According to optB88-vdW//rev-vdW-DF2, NiO (nickel monoxide) (R-3m, rhombohedral) (remark: not checked against measurements; open d shells are described poorly without a U) has a harmonic enthalpy of formation at 298 K (from solid Ni and O2 gas at 1 bar) of -0.848 eV/atom.
At the r²SCAN+rVV10 level, a 5-atom Ru cluster on Cu(111) (lowest flat-lying form) shows a shortest Ru-Ru distance within the cluster of 2.34 Å, a shortest distance to a surface Cu atom of 2.47 Å, a net Bader charge on the cluster of -0.06 e, a net Hirshfeld spin moment on the cluster of 7.9 μB and an adhesion energy against the free cluster frozen in this shape (positive if bound) of 11.02 eV.
According to PBEsol ΔSCF on r²SCAN+rVV10 geometries, a surface Rh atom (bonded to H and 9 Rh; level with the adsorbate-free surface's top heavy atom; one of 4 alike) beside reacted SiH2Cl2 (split into Cl2Si (on Rh) and 2 × H (on Rh)) on bare Rh(111) (coverage 1.01 per nm²) (remark: its lab check passed, but had no case like this; other products may be lower) has a core-level Rh 3d5/2 binding energy (from the Fermi level, calibrated to one measured line) of 306.79 eV and a core-level Rh 3d5/2 binding-energy shift (relative to the substrate's own line) of -0.43 eV.
At the r²SCAN ΔSCF on r²SCAN+rVV10 geometries level, a bare monoclinic-phase HfO<sub>2</sub> (001) substrate (remark: its lab check passed, but had no case like this; the surface is metastable, as it has a lower form) shows a core-level O 1s binding energy (interior line, about 5 Å deep, from the vacuum level, calibrated to one measured line) of 536.05 eV.
According to r²SCAN-D4/SMD//B3LYP-D4, the aqueous cleavage of the Zn-O bond of Zn(OH)(H2O)2-OGa(OH)2(H2O) (a cluster model of an oxide of In, Ga, Zn or Sn, such as IGZO or ITO) by HF with H3O⁺ (3 further explicit waters, etchant at 1 mol/L, its parts already together, a path on which the metal first binds the new group) (remark: this method missed its lab check; the metal has fewer neighbors than in many solids, so may react far more easily than its film; the metal may hold too few waters; ωB97M-V's barriers on metals are below measured ones; forms with a further bridge, which can be much lower, were left out) has a Gibbs energy barrier at 25 °C (largest rise from the reactants or any minimum reached first) of 23.9 kJ/mol and a log10 of the Eyring rate per bond in s⁻¹ (25 °C, 1 mol/L of preassociated etchant) of 8.6.
At the r²SCAN + a Boltzmann size-effect model level, alpha-moly disilicide ((001) top surface, current along [100], single crystal with fully diffuse surfaces) (remark: not checked against measurements; its bulk resistivity comes from a calculation that missed its lab check) shows a thin-film resistivity at 295 K (5 nm thick) of 31.5 μΩ cm, a thin-film resistivity at 295 K (10 nm thick) of 26.3 μΩ cm and a thin-film resistivity at 295 K (20 nm thick) of 23.0 μΩ cm.
According to r²SCAN+rVV10, the etch step (*N)2(*NH)Si(NH2) + HF(g) + HF(g) → (*N)2(*NH)SiF + HF(g) + NH3(g) (HF replacing NH2, with a second HF as the proton's relay) on β-Si<sub>3</sub>N<sub>4</sub>(0001) with surface densities of 6.0 NH<sub>2</sub>/nm² and 6.0 NH/nm² (1.50 nm² cell) (remark: this method missed its lab check on barriers; a higher saddle may lie on the way; the saddle covers only a later part of the step) has an activation barrier (from an intermediate) of 1.15 eV and a transition-state energy (relative to the separated reactants) of -0.52 eV.
At the DFT-PBEsol level, an anatase TiO<sub>2</sub> supercell of 8 formula units with 1 Ti replaced by Ga and 1 Li added interstitially (lowest arrangement found, stress-free, space group P222) (remark: not checked against measurements) shows a lowest zone-center optical phonon (25-atom cell, no LO-TO splitting) of 62 cm-1 and a highest zone-center optical phonon (25-atom cell, no LO-TO splitting) of 796 cm-1.
At the DFT-PBEsol level, the band of the antisymmetric N-H stretch of NH2 bonded to two Mo (one mode per cell) at the reacting site after the step NH3 → NH2* + H* (NH3 dissociates at a bond to H) on clean (110) surface of molybdenum (1.1 nm² cell) (remark: not checked against measurements; the product may have lower forms) shows an infrared intensity (per cell, field normal to the surface) of 0.0 km/mol.
According to CCSD(T)//ωB97X-D3(BJ), gaseous WCl3(NH2) (name: amidotrichlorotungsten) (remark: not checked against measurements) has a vertical ionization energy of 7.67 eV, an adiabatic ionization energy of 7.36 eV, a vertical electron affinity of 1.11 eV, an adiabatic electron affinity of 2.01 eV and an anion vertical detachment energy of 2.75 eV.
At the optB88-vdW//rev-vdW-DF2 level, splitting of chemisorbed HN(CH<sub>3</sub>)<sub>2</sub> into adsorbed CH<sub>3</sub>NHCH<sub>2</sub> and a hydrogen adatom on Si-terminated CoSi<sub>2</sub>(111) (remark: not checked against measurements) shows a reaction energy (each species adsorbed separately) of 0.50 eV.
At the r²SCAN+SOC level, thiospinel CuIr<sub>2</sub>S<sub>4</sub> (Fd-3m, cubic) (r2SCAN structure) shows a mean Fermi velocity of 2.30 ×10⁵ m/s.
At the HISS level, V_O with added F near the a-HfO<sub>2</sub>/a-InGaZnO<sub>4</sub> interface (5.7 Å into the amorphous HfO2 from interface 1) (remark: one site in one model; a lower structure may be missing; not checked against measurements) shows a passivation reaction energy (negative if exothermic) exchanging atoms with F2 molecules (Fermi level at mid-gap of amorphous InGaZnO4) of -2.85 eV and a passivation reaction energy (negative if exothermic) from HF, releasing 1/2 H2 (Fermi level at mid-gap of amorphous InGaZnO4) of 0.19 eV.
At the DFT-r2SCAN level, V_O with added H near the a-HfO<sub>2</sub>/a-SiO<sub>2</sub> interface (1.2 Å into the amorphous HfO2 from interface 1) (remark: one site in one model; a nearby site is lower; a lower state of another sort isn't counted; a lower structure may be missing; the passivant doesn't stay bonded at the defect; includes a wider rearrangement of the stack; not checked against measurements) shows a binding energy (positive if bound) relative to a free H atom (Fermi level at the VBM of amorphous HfO2) of 5.14 eV and a binding energy (positive if bound) relative to a free H atom (Fermi level at mid-gap of amorphous HfO2) of 2.92 eV.
At the LAK on r²SCAN geometries level, a Zn atom (bonded to 4 O at 1.97 to 2.02 Å) in a-InGaZnO<sub>4</sub> (cooling rate 3 K/ps) (defect-free, quenched sample 4) (remark: such values missed their lab check; a learned potential made the glass) shows a quadrupole coupling C_Q of ⁶⁷Zn of 25.2 MHz.
According to r²SCAN ΔSCF on r²SCAN+rVV10 geometries, a C atom (bonded to 3 F and C; one of 2 alike) of intact adsorbed hexafluoroacetylacetone (enol) on bare NiSi(010), in the setting Pnma, whose b is the shortest axis (coverage 0.89 per nm²) (remark: not checked against measurements; the thin slab distorts; the surface is metastable, as it has a lower form) has a core-level C 1s binding-energy shift (relative to C bonded to 3 F and C in gaseous Hhfac, 1.32, 1.34, 1.35 and 1.54 Å from its heavy neighbours, after adding the adsorbate-free surface's work function) of -2.17 eV, an initial-state part of the C 1s shift (relative to C bonded to 3 F and C in gaseous Hhfac, 1.32, 1.34, 1.35 and 1.54 Å from its heavy neighbours, after adding the adsorbate-free surface's work function) of -0.08 eV and a final-state (screening) part of the C 1s shift (relative to C bonded to 3 F and C in gaseous Hhfac, 1.32, 1.34, 1.35 and 1.54 Å from its heavy neighbours, after adding the adsorbate-free surface's work function) of -2.09 eV.
At the LAK with a full core hole on r²SCAN geometries level, an O atom (of a hydroxyl; neighbours In at 2.12 Å (which has 7 O), In at 2.18 Å (6 O); H at 0.992 Å; 0.99 Å from the defect) at interstitial H (charge +1; as a hydroxyl; nearest metals In at 2.4 Å, In at 2.8 Å, Zn at 2.8 Å, In at 2.8 Å and In at 2.9 Å) in amorphous phase of In-Ga-Zn-O with 3:1:1 cation stoichiometry (1 eV broadening, energy scale calibrated to ZnO's measured peak) (remark: such values missed their lab check; a learned potential made the glass) shows an onset of the O K-edge absorption (where the cross-section reaches 0.25 Mb) of 532.97 eV, a centroid of the O K-edge absorption (over 528 to 548 eV) of 539.54 eV, a peak energy of the O K-edge absorption (1st of 4 peaks) of 534.6 eV, a peak energy of the O K-edge absorption (2nd of 4 peaks) of 536.1 eV, a peak energy of the O K-edge absorption (3rd of 4 peaks) of 539.3 eV and a peak energy of the O K-edge absorption (4th of 4 peaks) of 541.3 eV.
According to HSE06 ΔSCF on r²SCAN+rVV10 geometries, an F atom (bonded to Si of the surface; 0.6 Å below the adsorbate-free surface's top heavy atom) of reacted F2 (split into 2 × F (on Si)) on SiO<sub>2</sub> (amorphous, dried, strained and exposed Si, free OH: 1.4/nm²) (coverage 0.69 per nm²) (remark: its lab check passed, but had no case like this; one small patch, and a learned potential made the glass; the surface is metastable, as it has a lower form; other products may be lower) has a core-level F 1s binding energy (from the vacuum level of the adsorbate-free surface, calibrated to one measured line) of 692.79 eV.
At the ωB97M-V//ωB97X-D3(BJ) level, the gas-phase dissociative ionization e⁻ + WCl5(NEtMe) → WCl5 + NEtMe⁺ (rearranged) + 2 e⁻ (remark: not checked against measurements) shows a thermochemical threshold energy at 0 K of 7.12 eV.
At the r²SCAN+rVV10//rev-vdW-DF2 level, the reaction Cu(acac)2* → Cu(acac)* + acac* on Al-terminated θ-CuAl2(001) (acac: acetylacetonate) (remark: the same calculation in rev-vdW-DF2 missed its lab check; the saddle has no imaginary mode on a rigid slab; the surface itself rearranges; it probably has a faster way to split) shows an energy of the transition state relative to the gas-phase reactant of -4.18 eV.
At the LAK on r²SCAN geometries level, a Zn atom (neighbours O at 1.94, 1.95, 1.98 and 2.18 Å; nearest metal Ga at 2.78 Å; 2.96 Å from the defect) at interstitial H (charge 0; as H on metal; nearest metals Zn at 1.8 Å, Ga at 2.8 Å, Zn at 2.9 Å, Zn at 3.0 Å and Zn at 3.2 Å) in amorphous In-Ga-Zn oxide (In:Ga:Zn = 1:3:6) (remark: a learned potential made the glass; the structure isn't a minimum in HSE06; this form is never the stable one in HSE06) shows a net s spin on the atom (in its PAW sphere) of -0.001 electrons, a net p spin on the atom (in its PAW sphere) of -0.001 electrons and a net d spin on the atom (in its PAW sphere) of 0.000 electrons.
At the ωB97M-V//PBE0-D3(BJ) level, the gas-phase reaction S(NEtMe)2 → S(NHMe)(NEtMe) + C2H4 (remark: not checked against measurements) shows a reaction enthalpy at 298 K of 82.2 kJ/mol, a Gibbs energy of reaction at 298 K and 1 bar of 32 kJ/mol, a Gibbs energy of reaction at 500 K and 1 bar of -3 kJ/mol and a Gibbs energy of reaction at 700 K and 1 bar of -38 kJ/mol.
At the DFT-r2SCAN level, the Al monovacancy on the mixed Al–Cu termination of C2/m CuAl(20-1) (ideal cut, cell with β = 125°) (remark: not checked against measurements; a lower form of the defect may exist; another, rearranged cut of this plane is lower; this ideal face wouldn't be stable in equilibrium) shows a Vineyard attempt frequency (along [0-10]) of 41 THz and a magnitude of the saddle's imaginary frequency (along [0-10]) of 2.7 THz.
At the RPBE//rev-vdW-DF2 level, the reaction 5 Al(CH3CH(CH2)CH3)3(g) + 2 Ni(CH2CHCH2)2(g) → Ni2Al3(s) + 2 Al(CH3CH(CH2)CH3)2(CH2CHCH2)(g) + 11 CH3C(CH2)CH3(g) + 2 CH3CCH(g) + 13/2 H2(g) (remark: this method missed its lab check, putting depositions too far uphill) shows an electronic reaction energy of 3.89 eV, a reaction free energy with each gas at 1 bar (200 °C) of -8.13 eV, a reaction free energy with each gas at 1 bar (300 °C) of -10.26 eV and a reaction free energy with each gas at 1 bar (400 °C) of -12.39 eV.
At the r²SCAN+rVV10 level, AlMe3 adsorbed on bare C54-TiSi2(001) (coverage 0.64 per nm², intact) (remark: not checked against measurements; the thin slab distorts; counts from the monomer, though the vapour can be largely dimers; the surface is metastable, as it has a lower form; a bond of the surface opens) shows an adsorption energy (negative if bound) of -1.95 eV.
According to r²SCAN+rVV10, the AlN(0001) surface with 3/4 ML NH<sub>2</sub> and 1/4 ML NH<sub>3</sub> atop Al, after substitution of Br for 3.0 NH<sub>2</sub> per nm² (1.00 nm² cell) (remark: a rebuilt layer, which a real surface needn't reach; the polar slab has an unscreened field) has a shift of the vacuum level from the unmodified surface (against the potential deep in the slab) of 1.63 eV.
At the ωB97M-V//ωB97X-D3(BJ) level, the NiH⁻ + I dissociation channel of isolated NiHI⁻ (remark: not checked against measurements; a ground state's spin is unsure) shows a dissociation energy at 0 K of 4.50 eV.
According to HSE06 (relaxed in HSE06), N on O's site in amorphous In-Ga-Zn oxide (In:Ga:Zn = 1:1:4) (at an O site originally bonded to Zn at 1.94 Å, Zn at 1.99 Å, Zn at 2.01 Å, Zn at 2.02 Å) (remark: a learned potential made the glass; not checked against measurements, and a related check on crystals missed; the RPA puts such levels lower in energy; one site in one model; may include the glass's own relaxation; includes a lasting rearrangement of the glass) has a transition level below conduction band (+1/-1) of 0.75 eV.
At the ωB97X-D3(BJ) level, gaseous GeH(OH)3 (name: trihydroxygermane) shows a zero-point energy of 1.347 eV, a lowest harmonic wavenumber of 102 cm-1 and a highest harmonic wavenumber of 3903 cm-1.
At the PW6B95-D3(BJ) on a saddle from the learned potential OrbMol-v2 level, the addition reaction OsO<sub>4</sub> + BH<sub>3</sub> → OsH(O)<sub>3</sub>(BH<sub>2</sub>O) in the gas phase (remark: not checked against measurements; DFT didn't confirm this saddle) shows a transition-state electronic energy relative to the separated reactants (singlet path, step 1 of 2) of -2.6 kJ/mol.
According to LAK ΔSCF on r²SCAN geometries, an O atom (neighbours Ga at 1.85 Å (which has 4 O), Zn at 1.99 Å (4 O), In at 2.07 Å (4 O); 2.1 Å from the defect) at an O vacancy (charge +2; the missing O was bonded to 2 In and 1 Zn; nearest metals In at 2.5 Å, In at 2.5 Å, Zn at 2.6 Å, Ga at 2.7 Å and Ga at 3.4 Å) in amorphous phase of In-Ga-Zn-O with 2:1:1 cation stoichiometry (remark: not checked against measurements; a learned potential made the glass; without the cell's charged background, about 0.2 eV higher per unit of positive charge) has a core-level O 1s binding-energy shift (relative to its element's mean in the defect-free film) of 0.68 eV.
At the ωB97M-V//ωB97X-D3(BJ) level, the gas-phase dissociative ionization e⁻ + Mo(CO)5(PMe3) → Mo(CO)5 + PMe3⁺ + 2 e⁻ (remark: not checked against measurements) shows a thermochemical threshold energy at 0 K of 9.72 eV.